{"compound": "Cu1 Ge1 La1 Pt2", "space_group": "P4/nmm", "method": "PBE", "magnetic moment per atom [μB/atom]": 0.0}
{"compound": "Ge1 Os1 P7 Rh1", "space_group": "P1", "method": "r2SCAN", "magnetic moment per atom [μB/atom]": 0.0}
{"compound": "F1 O1 Tl1", "space_group": "Fddd", "method": "PBE", "magnetic moment per atom [μB/atom]": 0.0}
{"compound": "Mg1 O4 V3", "space_group": "R3m", "method": "r2SCAN+U", "magnetic moment per atom [μB/atom]": 0.0}
{"compound": "Al1 As2 Mn1 Na1", "space_group": "P-4m2", "method": "r2SCAN", "magnetic moment per atom [μB/atom]": 0.0}
{"compound": "Al1 Cl4 Cs1", "space_group": "P4/n", "method": "r2SCAN+rVV10", "magnetic moment per atom [μB/atom]": 0.0}
{"compound": "Na2Sr2W3O12", "space_group": "P1", "method": "HSE06", "magnetic moment per atom [μB/atom]": 0.0}
{"compound": "BaBiO2Cl", "space_group": "Cmcm", "method": "r2SCAN", "magnetic moment per atom [μB/atom]": 0.0}
{"compound": "Cl5 K3 Rb1", "space_group": "C2/m", "method": "r2SCAN", "magnetic moment per atom [μB/atom]": 0.0}
{"compound": "Mo2 O8 Rb1 Tl1", "space_group": "P-3", "method": "r2SCAN", "magnetic moment per atom [μB/atom]": 0.0}
{"compound": "B1 H1 Ti1", "space_group": "R-3m", "method": "PBE", "magnetic moment per atom [μB/atom]": 0.0}
{"compound": "I1 Ni2 Se1", "space_group": "Pmmn", "method": "r2SCAN+rVV10", "magnetic moment per atom [μB/atom]": 0.2}
{"compound": "Ac1 Mn7 O12", "space_group": "Im-3", "method": "r2SCAN", "magnetic moment per atom [μB/atom]": 1.4}
{"compound": "O2 Sb1 Tl1", "space_group": "C2/c", "method": "vdW-DF-cx", "magnetic moment per atom [μB/atom]": 0.0}
{"compound": "K3 Nb1 Se4", "space_group": "Cmc2_1", "method": "PBE", "magnetic moment per atom [μB/atom]": 0.0}
{"compound": "Ba2 K2 O12 W3", "space_group": "C2", "method": "r2SCAN", "magnetic moment per atom [μB/atom]": 0.0}
{"compound": "Ba3 O15 Tl4 V4", "space_group": "R-3m", "method": "r2SCAN+U", "magnetic moment per atom [μB/atom]": 0.0}
{"compound": "MgRh2Cd", "space_group": "Fm-3m", "method": "r2SCAN", "magnetic moment per atom [μB/atom]": 0.0}
{"compound": "Sn2C8(P2O7)", "space_group": "R-3", "method": "r2SCAN+rVV10", "magnetic moment per atom [μB/atom]": 0.0}
{"compound": "La3Pd3Bi4", "space_group": "I-43d", "method": "PBE", "magnetic moment per atom [μB/atom]": 0.0}
{"compound": "BaSnP2S6", "space_group": "P21", "method": "r2SCAN+rVV10", "magnetic moment per atom [μB/atom]": 0.0}
{"compound": "Mn2SeS", "space_group": "Cmc21", "method": "r2SCAN+rVV10", "magnetic moment per atom [μB/atom]": 0.0}
{"compound": "Lu4 O14 Re1 V3", "space_group": "R-3m", "method": "PBE0", "magnetic moment per atom [μB/atom]": 0.3}
{"compound": "Al1 Mn2", "space_group": "I4/mmm", "method": "r2SCAN", "magnetic moment per atom [μB/atom]": 0.0}